Computed values

formula	theory	remark	result
the gas-phase ligand exchange WH2Cp2 + BCl3 → WHCp2Cl + BHCl2	PW6B95-D3(BJ)//ωB97X-D3(BJ)	not checked against measurements	ΔrH(298 K) 3.6 kJ mol⁻¹
the gas-phase protolysis Al(CH3)2Cl + CH3CH(CH3)OH → Al(CH3CH(CH3)O)(CH3)Cl + CH4	CCSD(T)//ωB97X-D3(BJ)	-	ΔrH(298 K) -142.6 kJ mol⁻¹
metathesis reaction BHCl2 + AlH3 → BH2Cl + AlH2Cl in the gas phase	ωB97M-V//ωB97X-D3(BJ)	not checked against measurements	ΔrH(298 K) -73.5 kJ mol⁻¹; reaction Gibbs energy ΔrG at 100 °C and 1 bar -78.0 kJ mol⁻¹; reaction Gibbs energy ΔrG at 200 °C and 1 bar -79.2 kJ mol⁻¹; reaction Gibbs energy ΔrG at 300 °C and 1 bar -80.3 kJ mol⁻¹; reaction Gibbs energy ΔrG at 400 °C and 1 bar -81.4 kJ mol⁻¹
abstraction Ta(CH3)3Cl2(g) + CH3(g) → Ta(CH3)3Cl(g) + CH3Cl(g)	ωB97M-V//ωB97X-D3(BJ)	this method missed its lab check on transition metals' reaction enthalpies; strong spin-orbit coupling is left out	ΔrH(298 K) 62.8 kJ mol⁻¹; reaction Gibbs energy ΔrG at 100 °C and 1 bar 49.0 kJ mol⁻¹; reaction Gibbs energy ΔrG at 200 °C and 1 bar 45.1 kJ mol⁻¹; reaction Gibbs energy ΔrG at 300 °C and 1 bar 41.3 kJ mol⁻¹; reaction Gibbs energy ΔrG at 400 °C and 1 bar 37.5 kJ mol⁻¹